First-principles data

## SrAuP in I-4m2, neutral P vacancy, 30-atom cell, from the pure elements
MACE-MPA-0 (machine-learned potential) results
formation energy: 0.98 eV

## LaAg₉Zn₃ in P1̄, triclinic, neutral zinc-on-silver antisite defect (14-fold site), 26-atom host supercell, chemical potentials taken from the elemental phases
DFT-PBEsol results
formation energy: 0.01 eV

## Ti₂Cr₂CN₃ in R3̄m, rhombohedral, neutral chromium-site vacancy, 32-atom host supercell, chemical potentials taken from the elemental phases
MS-B86bl results
remark: doubtful: it includes the strain energy of another functional's geometry
formation energy: 1.96 eV

## HfZr₂N₂O₃ in Cm, monoclinic, neutral zirconium-on-hafnium antisite defect (next to 3 N and 3 O), 32-atom host supercell, chemical potentials taken from the elemental phases
PET-OMAD-S (machine-learned potential) results
formation energy: 0.21 eV

## SrFe2PAs in I4mm, neutral Sr vacancy, 25-atom cell, from the pure elements
MS-B86bl results
remark: doubtful: it includes the strain energy of another functional's geometry
formation energy: 2.83 eV

## Cr₂Ta₂C₃ in P1̄, triclinic, neutral native chromium interstitial, 35-atom host supercell, chemical potentials taken from the elemental phases
DFT-HSE06 results
remark: doubtful: it includes the strain energy of another functional's geometry
formation energy: 4.86 eV

## ordered In₁.₅Ga₁.₅S₄ in Imm2, orthorhombic, neutral indium-site vacancy (4-fold site), 28-atom host supercell, chemical potentials taken from the elemental phases
DFT-r2SCAN results
formation energy: -0.62 eV

## In2GaAlAs4 in P-4m2, neutral In vacancy, 32-atom cell, from the pure elements
WC results
remark: doubtful: it includes the strain energy of another functional's geometry
formation energy: 3.32 eV

## HfPt₂Si₂ in I4/mmm, tetragonal, neutral hafnium-site vacancy, 25-atom host supercell, chemical potentials taken from the elemental phases
DFT-r2SCAN results
formation energy: 1.80 eV

## Zn₆Se₅Te in P31m, trigonal, neutral tellurium-on-selenium antisite defect (site 2 of 2), 36-atom host supercell, chemical potentials taken from the elemental phases
DFT (LDA) results
remark: doubtful: it includes the strain energy of another functional's geometry
formation energy: 0.50 eV

## Zr₆CoAs₂ in P31m, trigonal, neutral interstitial boron, 27-atom host supercell, chemical potentials taken from the elemental phases
DFT-HSE06 results
remark: doubtful: it includes the strain energy of another functional's geometry
formation energy: -0.22 eV

## K₈Na₃Tl₁₃ in R3̄m, rhombohedral, neutral sodium-on-thallium antisite defect (next to 4 K, 2 Na and 6 Tl), 24-atom host supercell, chemical potentials taken from the elemental phases
PET-OMAD-S (machine-learned potential) results
formation energy: 0.31 eV

## Sr2TiGaO6 in Fm-3m, neutral Sr vacancy, 30-atom cell, from the pure elements
DFT-r2SCAN results
formation energy: 10.30 eV

## Ca₂RhIn₃ in R3̄m, rhombohedral, neutral calcium-on-rhodium antisite defect, 24-atom host supercell, chemical potentials taken from the elemental phases
DFT-HSE06 results
remark: doubtful: it includes the strain energy of another functional's geometry
formation energy: 1.23 eV

## SrCa3Ag4 in Pmm2, neutral Ag vacancy (next to 2 Ag, 5 Ca and 2 Sr), 32-atom cell, from the pure elements
DFT-r2SCAN results
formation energy: 0.79 eV

## MgMnVP₂O₈F₂ in P1̄, triclinic, neutral oxygen-site vacancy (site 4 of 4), 30-atom host supercell, chemical potentials taken from the elemental phases
r2SCAN+rVV10 results
formation energy: 4.68 eV

## Mg3Y3IrPt2 in P31m, neutral Pt vacancy, 27-atom cell, from the pure elements
r2SCAN+SOC results
remark: doubtful: it includes the strain energy of another functional's geometry
formation energy: 3.02 eV

## Zr₂InSn in P4/mmm, tetragonal, neutral tin-site vacancy, 32-atom host supercell, chemical potentials taken from the elemental phases
DFT-r2SCAN results
formation energy: 2.37 eV

## V2Sn2S3Se5, neutral Se vacancy (site 1 of 5) in a sheet, 36-atom cell, from the pure elements
N12 results
remark: doubtful: it includes the strain energy of another functional's geometry
formation energy: 0.47 eV

## Y₃Au₂Al in P4/mmm, tetragonal, neutral aluminum-site vacancy, 24-atom host supercell, chemical potentials taken from the elemental phases
DFT-HSE06 results
remark: doubtful: it includes the strain energy of another functional's geometry
formation energy: 1.49 eV

## ordered Si₀.₅Ge₀.₂₅Sn₀.₂₅ in R3m, rhombohedral, neutral germanium-site vacancy (site 1 of 2), 32-atom host supercell, chemical potentials taken from the elemental phases
DFT-PBEsol results
formation energy: 1.54 eV

## SrMnAsO₆ in P312, trigonal, neutral native oxygen interstitial, 27-atom host supercell, chemical potentials taken from the elemental phases
DFT-HSE06 results
remark: doubtful: it includes the strain energy of another functional's geometry
formation energy: -0.32 eV

## CuAsSe₂ in Pnma, orthorhombic, neutral copper-on-arsenic antisite defect, 32-atom host supercell, chemical potentials taken from the elemental phases
DFT (LDA) results
remark: doubtful: it includes the strain energy of another functional's geometry
formation energy: 0.40 eV

## TiSn₃S₄Se₄ in C2, monoclinic, neutral interstitial copper, 24-atom host supercell, chemical potentials taken from the elemental phases
DFT-PBEsol results
formation energy: -0.74 eV

## CoPtSi in F-43m, neutral Si-on-Pt antisite, 24-atom cell, from the pure elements
MACE-MPA-0 (machine-learned potential) results
formation energy: 1.38 eV

## LaPt₂AlSi in P4/nmm, tetragonal, neutral platinum-site vacancy (4-fold site), 40-atom host supercell, chemical potentials taken from the elemental phases
PET-OMat-S (machine-learned potential) results
formation energy: 1.66 eV

## NbMo3C2N2 in P-6m2, neutral Mo vacancy (next to 3 C and 3 N), 32-atom cell, from the pure elements
DFT-r2SCAN results
formation energy: 3.60 eV

## MgGeP2O8 in C2/m, neutral Mg-on-Ge antisite, 48-atom cell, from the pure elements
DFT-r2SCAN results
formation energy: 0.59 eV

## Ga₆AlAs₇ in C2, monoclinic, neutral aluminum-on-gallium antisite defect (site 2 of 3), 56-atom host supercell, chemical potentials taken from the elemental phases
SevenNet-0+D3(BJ) (machine-learned potential) results
formation energy: -0.27 eV

## Ti4ZnGe7 in I-4m2, neutral Zn vacancy, 48-atom cell, from the pure elements
DFT-HSE06 results
remark: doubtful: it includes the strain energy of another functional's geometry
formation energy: 1.41 eV

## SnGeSi₂O₈ in P4̄, tetragonal, neutral oxygen-site vacancy (next to 1 Si), 24-atom host supercell, chemical potentials taken from the elemental phases
DFT (LDA) results
remark: doubtful: it includes the strain energy of another functional's geometry
formation energy: 3.71 eV

## SrPtWO₆ in P312, trigonal, neutral oxygen-site vacancy, 27-atom host supercell, chemical potentials taken from the elemental phases
DFT-HSE06 results
formation energy: 2.06 eV